First-principles data

We ran r2SCAN ΔSCF on r2SCAN+rVV10 geometries on a Cl atom (bonded to Al; accepting an H bond from O) of intact adsorbed AlMe2Cl on α-quartz SiO2(10-10) carrying 7.6 nm⁻² of vicinal silanols (coverage 0.76 per nm²) (remark: its lab check passed, but had no case like this) and found that its binding energy E_b of the chlorine 2p3/2 level with respect to the vacuum level of the surface without adsorbates (calibrated to one measured line) is 204.40 eV. We ran PBEsol ΔSCF on r2SCAN+rVV10 geometries on a Cl atom (bonded to Al of the surface) of the adsorbed product of the step BCl3 → BCl2* + Cl* on bare α-Al2O3(0001) (coverage 0.73 per nm²) (remark: its lab check passed, but had no case like this; the product may have lower forms) and found that its binding energy E_b of the chlorine 2p3/2 level with respect to the vacuum level of the surface without adsorbates (calibrated to one measured line) is 203.27 eV. We ran r2SCAN ΔSCF on r2SCAN+rVV10 geometries on a Cl atom (in Cl3Si; bonded to Si; one of 2 alike) of reacted Si2Cl6 (split into Cl3Si (on Pd), 2 × Cl (on Pd) and ClSi (on Pd)) on adsorbate-free Pd (111) facet (coverage 0.95 per nm²) (remark: its lab check passed, but had no case like this; other products may be lower) and found that its E_B(Cl 2p3/2) (E_F = 0, calibrated to one experimental line) is 198.27 eV. We ran PBEsol ΔSCF on r2SCAN+rVV10 geometries on a Cl atom (bonded to Si, and to Zn of the surface) of intact adsorbed SiMe3Cl on bare zinc-blende ZnS(110) (coverage 0.82 per nm²) (remark: its lab check passed, but had no case like this) and found that its binding energy E_b of the chlorine 2p3/2 level with respect to the vacuum level of the surface without adsorbates (calibrated to one measured line) is 205.19 eV. When a Cl atom (bonded to Mo; one of 2 alike) of intact adsorbed MoO2Cl2 on hydroxylated MgO(111), with 13.1 bridging OH per nm² (coverage 1.09 per nm²) is calculated with PBEsol ΔSCF on r2SCAN+rVV10 geometries (remark: its lab check passed, but had no case like this; a bond of the surface opens; less sure, as electrons probably drifted into a level that the hole pulls down), the binding energy E_b of the chlorine 2p3/2 level with respect to the vacuum level of the surface without adsorbates (calibrated to one measured line) is 201.77 eV. When a Cl atom (in Cl4W; bonded to W) of the adsorbed product of the step O-H* + WCl5 → O-WCl4* + HCl on surface-hydroxylated m-HfO2(-111) (2.3 OH_t and 2.3 OH_br per nm²) (coverage 0.76 per nm²) is calculated with r2SCAN ΔSCF on r2SCAN+rVV10 geometries (remark: its lab check passed, but had no case like this; the product may have lower forms), the binding energy E_b of the chlorine 2p3/2 level with respect to the vacuum level of the surface without adsorbates (calibrated to one measured line) is 203.43 eV. We ran PBEsol ΔSCF on r2SCAN+rVV10 geometries on a Cl atom (bonded to Si; one of 5 alike) of intact adsorbed Si2Cl6 on OH/NH-terminated β-Si3N4(0001) with 6.0 OH nm⁻² and 6.0 NH nm⁻² (coverage 0.67 per nm²) (remark: its lab check passed, but had no case like this; the surface is metastable, as it has a lower form; partly dissociated, with a bond stretched by over 18%; a bond of the surface opens) and found that its binding energy E_b of the chlorine 2p3/2 level with respect to the vacuum level of the surface without adsorbates (calibrated to one measured line) is 205.24 eV. When a Cl atom (bonded to S; one of 2 alike) of intact adsorbed SOCl2 on O-covered Ir(111) (0.25 ML, fcc sites, 2×2) (coverage 0.98 per nm²) is calculated with PBEsol ΔSCF on r2SCAN+rVV10 geometries (remark: at best metastable, as a reacted form is lower), the E_B(Cl 2p3/2) (E_F = 0, calibrated to one experimental line) is 197.96 eV. We ran HSE06 ΔSCF on r2SCAN+rVV10 geometries on a Cl atom (in Cl3Zr; bonded to Zr) of reacted ZrCl4 (split into Cl3Zr (on Ga and O) and Cl (on Ga)) on bare β-Ga2O3(010) (coverage 0.73 per nm²) (remark: its lab check passed, but had no case like this; the surface is metastable, as it has a lower form; other products may be lower) and found that its binding energy E_b of the chlorine 2p3/2 level with respect to the vacuum level of the surface without adsorbates (calibrated to one measured line) is 203.66 eV. When a Cl atom (bonded to 3 Pt of the surface) of the adsorbed product of the step WCl5 → WCl4* + Cl* on adsorbate-free Pt (111) facet (coverage 0.94 per nm²) is calculated with PBEsol ΔSCF on r2SCAN+rVV10 geometries (remark: its lab check passed, but had no case like this; the program warned about the relaxation's electronic state; the product may have lower forms), the E_B(Cl 2p3/2) (E_F = 0, calibrated to one experimental line) is 198.56 eV. When a Cl atom (in Cl3Zr; bonded to Zr, and to Ti of the surface; one of 3 alike) of the adsorbed product of the step ZrCl4 → ZrCl3* + Cl* on clean TiN(100) slab (coverage 0.86 per nm²) is calculated with r2SCAN ΔSCF on r2SCAN+rVV10 geometries (remark: its lab check passed, but had no case like this; the product may have lower forms), the E_B(Cl 2p3/2) (E_F = 0, calibrated to one experimental line) is 199.56 eV. We ran r2SCAN ΔSCF on r2SCAN+rVV10 geometries on a Cl atom (bonded to W, and to Co and Si of the surface) of intact adsorbed WOCl4 on clean CoSi2(111) surface with Si–Co–Si trilayer termination (coverage 0.91 per nm²) (remark: its lab check passed, but had no case like this; partly dissociated, with a bond stretched by over 18%; at best metastable, as a reacted form is lower) and found that its E_B(Cl 2p3/2) (E_F = 0, calibrated to one experimental line) is 198.49 eV. We ran PBEsol ΔSCF on r2SCAN+rVV10 geometries on a Cl atom (bonded to 3 Mo of the surface; one of 4 alike) of reacted GeCl4 (split into Ge (on Mo) and 4 × Cl (on Mo)) on adsorbate-free Mo (110) facet (coverage 0.89 per nm²) (remark: its lab check passed, but had no case like this; other products may be lower) and found that its E_B(Cl 2p3/2) (E_F = 0, calibrated to one experimental line) is 199.37 eV. We ran PBEsol ΔSCF on r2SCAN+rVV10 geometries on a Cl atom (bonded to H, and to Al of the surface; donating an H bond to F) of intact adsorbed HCl on AlN(0001) with 0.75 F per top-layer Al atom (coverage 1.00 per nm²) (remark: its lab check passed, but had no case like this; the slab has an unscreened polarization field; the slab's own field lowers the top's lines by roughly 0.55 eV against the substrate's; at best metastable, as a reacted form is lower; a bond of the surface opens) and found that its binding energy E_b of the chlorine 2p3/2 level with respect to the vacuum level of the surface without adsorbates (calibrated to one measured line) is 206.59 eV. When a Cl atom (bonded to Si, and to Ti of the surface; one of 2 alike) of intact adsorbed SiCl2 on clean (001)-oriented C54 TiSi2 surface (coverage 0.64 per nm²) is calculated with r2SCAN ΔSCF on r2SCAN+rVV10 geometries (remark: its lab check passed, but had no case like this; the thin slab distorts; the surface is metastable, as it has a lower form; at best metastable, as a reacted form is lower), the E_B(Cl 2p3/2) (E_F = 0, calibrated to one experimental line) is 199.56 eV. When a Cl atom (in Cl3Si; bonded to Si; one of 3 alike) of reacted SiCl4 (split into Cl3Si (on P) and Cl (on In)) on clean InP(110) slab (coverage 0.68 per nm²) is calculated with HSE06 ΔSCF on r2SCAN+rVV10 geometries (remark: its lab check passed, but had no case like this; other products may be lower), the binding energy E_b of the chlorine 2p3/2 level with respect to the vacuum level of the surface without adsorbates (calibrated to one measured line) is 205.05 eV. We ran HSE06 ΔSCF on r2SCAN+rVV10 geometries on a Cl atom (in Cl2HOTi; bonded to Ti; one of 2 alike) of the adsorbed product of the step O-TiCl3* + H2O → O-TiCl2(OH)* + HCl (earlier: TiCl4 binds at O-H and loses Cl as HCl) on amorphous InGaZnO4 surface at a coverage of 6.9 OH per nm² (coverage 0.86 per nm²) (remark: its lab check passed, but had no case like this; one small patch, and a learned potential made the glass; the surface is metastable, as it has a lower form; the product may have lower forms) and found that its binding energy E_b of the chlorine 2p3/2 level with respect to the vacuum level of the surface without adsorbates (calibrated to one measured line) is 203.55 eV. We ran PBEsol ΔSCF on r2SCAN+rVV10 geometries on a Cl atom (bonded to Si; accepting an H bond from O) of intact adsorbed Si2Cl6 on hydroxylated m-ZrO2(-111) slab with 4.5 bridge-bonded OH per nm² of surface (coverage 0.75 per nm²) (remark: its lab check passed, but had no case like this; partly dissociated, with a bond stretched by over 18%; a bond of the surface opens) and found that its binding energy E_b of the chlorine 2p3/2 level with respect to the vacuum level of the surface without adsorbates (calibrated to one measured line) is 203.04 eV. We ran HSE06 ΔSCF on r2SCAN+rVV10 geometries on a Cl atom (bonded to 3 Y of the surface) of reacted SiMe3Cl (split into C3H9Si (on O and Y) and Cl (on Y)) on clean bixbyite Y2O3(111) surface (coverage 0.52 per nm²) (remark: its lab check passed, but had no case like this; other products may be lower) and found that its binding energy E_b of the chlorine 2p3/2 level with respect to the vacuum level of the surface without adsorbates (calibrated to one measured line) is 203.19 eV. When a Cl atom (bonded to Si, and to Ga of the surface; Cl-Si 2.13 Å, Cl-surface Ga 2.53 Å; one of 2 alike) of intact adsorbed Si2Cl6 on clean GaN(10-10) slab (coverage 1.01 per nm²) is calculated with PBEsol ΔSCF on r2SCAN+rVV10 geometries (remark: its lab check passed, but had no case like this; partly dissociated, with a bond stretched by over 18%; at best metastable, as a reacted form is lower), the binding energy E_b of the chlorine 2p3/2 level with respect to the vacuum level of the surface without adsorbates (calibrated to one measured line) is 205.30 eV. When a Cl atom (bonded to Si; one of 2 alike) of intact adsorbed SiMeCl3 on 0.25 ML O(hcp)/Ru(0001)-(2×2) (coverage 0.99 per nm²) is calculated with PBEsol ΔSCF on r2SCAN+rVV10 geometries (remark: its lab check passed, but had no case like this; at best metastable, as a reacted form is lower; the hole is probably overscreened in this small cell; a charge-transfer final state, so the main line may lie higher), the E_B(Cl 2p3/2) (E_F = 0, calibrated to one experimental line) is 200.31 eV. We ran PBEsol ΔSCF on r2SCAN+rVV10 geometries on a Cl atom (in BCl2; bonded to B) of the adsorbed product of the step BCl3 → BCl2* + Cl* on adsorbate-free Cu (111) facet (coverage 1.14 per nm²) (remark: its lab check passed, but had no case like this; the product may have lower forms) and found that its E_B(Cl 2p3/2) (E_F = 0, calibrated to one experimental line) is 199.02 eV. When a Cl atom (bonded to Al of the surface) of the adsorbed product of the step TaCl5 → TaCl4* + Cl* on adsorbate-free Al (111) facet (coverage 0.91 per nm²) is calculated with PBEsol ΔSCF on r2SCAN+rVV10 geometries (remark: its lab check passed, but had no case like this; the product may have lower forms), the E_B(Cl 2p3/2) (E_F = 0, calibrated to one experimental line) is 198.13 eV. When a Cl atom (bonded to Al, and to Ta of the surface) of intact adsorbed AlMe2Cl on distorted form of the adsorbate-free c-TaN(100) surface (coverage 0.65 per nm²) is calculated with r2SCAN ΔSCF on r2SCAN+rVV10 geometries (remark: its lab check passed, but had no case like this; the thin slab distorts; the surface is metastable, as it has a lower form; the slab is probably too thin, so it may be 0.4 eV off), the E_B(Cl 2p3/2) (E_F = 0, calibrated to one experimental line) is 200.28 eV. We ran r2SCAN ΔSCF on r2SCAN+rVV10 geometries on a Cl atom (in BCl2; bonded to B; one of 2 alike) of reacted BCl3 (split into BCl2 (on C) and Cl (on C)) on bare diamond(100) with an (2×1) reconstruction of symmetric dimers (coverage 0.99 per nm²) (remark: its lab check passed, but had no case like this; other products may be lower) and found that its binding energy E_b of the chlorine 2p3/2 level with respect to the vacuum level of the surface without adsorbates (calibrated to one measured line) is 205.54 eV. We ran HSE06 ΔSCF on r2SCAN+rVV10 geometries on a Cl atom (bonded to Si, and to Ti of the surface) of intact adsorbed Si2Cl6 on bare (101) surface of anatase TiO2 (coverage 0.86 per nm²) (remark: its lab check passed, but had no case like this; at best metastable, as a reacted form is lower) and found that its binding energy E_b of the chlorine 2p3/2 level with respect to the vacuum level of the surface without adsorbates (calibrated to one measured line) is 206.02 eV. When a Cl atom (bonded to In of the surface) of the adsorbed product of the step HfCl4 → HfCl3* + Cl* on bare InAs(110) (coverage 0.64 per nm²) is calculated with HSE06 ΔSCF on r2SCAN+rVV10 geometries (remark: its lab check passed, but had no case like this; the product may have lower forms), the binding energy E_b of the chlorine 2p3/2 level with respect to the vacuum level of the surface without adsorbates (calibrated to one measured line) is 202.35 eV. When a surface Cl atom (bonded to Al of the adsorbate; 3.0 Å above the adsorbate-free surface's top heavy atom) beside reacted AlMe2(OiPr) (split into C4H10AlClO (with Cl from the slab, with no bond to the surface) and CH3 (on Si)) on Si(111), with one Cl on each top Si atom (coverage 0.87 per nm²) is calculated with HSE06 ΔSCF on r2SCAN+rVV10 geometries (remark: its lab check passed, but had no case like this; other products may be lower), the binding energy E_b of the chlorine 2p3/2 level with respect to the vacuum level of the surface without adsorbates (calibrated to one measured line) is 204.45 eV. We ran HSE06 ΔSCF on r2SCAN+rVV10 geometries on a Cl atom (in AlCl2; bonded to Al; one of 2 alike) of the adsorbed product of the step Si-H* + AlCl3 → Si-AlCl2* + HCl on Si0.5Ge0.5(100)-(2×1):H with one H per dimer atom (coverage 0.82 per nm²) (remark: its lab check passed, but had no case like this; one random arrangement of the alloy; the product may have lower forms) and found that its binding energy E_b of the chlorine 2p3/2 level with respect to the vacuum level of the surface without adsorbates (calibrated to one measured line) is 204.17 eV. When a Cl atom (bonded to Al, and to Zn of the surface; Cl-Al 2.46 Å, Cl-surface Zn 2.63 Å) of intact adsorbed AlCl3 on hydroxylated (0001) slab of wurtzite ZnO (bridging OH: 5.6 nm⁻²) (coverage 0.92 per nm²) is calculated with HSE06 ΔSCF on r2SCAN+rVV10 geometries (remark: its lab check passed, but had no case like this; the slab has an unscreened polarization field; partly dissociated, with a bond stretched by over 18%; the slab's own field lowers the top's lines by roughly 0.2 eV against the substrate's; at best metastable, as a reacted form is lower; a bond of the surface opens), the binding energy E_b of the chlorine 2p3/2 level with respect to the vacuum level of the surface without adsorbates (calibrated to one measured line) is 201.30 eV. When an added Cl atom (bonded to 3 In at 2.57 to 2.67 Å; 1.5 Å into the amorphous InGaZnO4 from the interface) at an O vacancy with added Cl (charge +1; 1.5 Å into the amorphous InGaZnO4 from the interface) in a stack of amorphous SiO2 on an amorphous InGaZnO4 substrate is calculated with r2SCAN ΔSCF on HSE06 geometries (remark: atoms' shifts narrowly missed their lab check; one small model of the interface), the Cl 2p3/2 BE vs. amorphous InGaZnO4 VBM (calibrated to one measured line) is 198.49 eV. When a Cl atom (bonded to 3 W of the surface) of reacted MoO2Cl2 (split into ClMoO2 (on W) and Cl (on W)) on W(110) with half a monolayer of O adsorbed at three-fold hollows in a (2×1) pattern (coverage 0.88 per nm²) is calculated with RPBE ΔSCF on r2SCAN+rVV10 geometries (remark: its lab check passed, but had no case like this; other products may be lower), the E_B(Cl 2p3/2) (E_F = 0, calibrated to one experimental line) is 199.23 eV.